DFT results

O on As's site near the interface of Al2O3 on As-terminated In0.5Ga0.5As(001), 4.4 Å into the In0.5Ga0.5As from interface 1, the upper As-terminated (001) face of In0.5Ga0.5As against Al2O3 by r2SCAN meta-GGA (remark: one site in one model; one charge is only metastable; the same calculation in HSE06 missed its lab check) -> E(+1/0) − EV, with EV of In0.5Ga0.5As 0.42 eV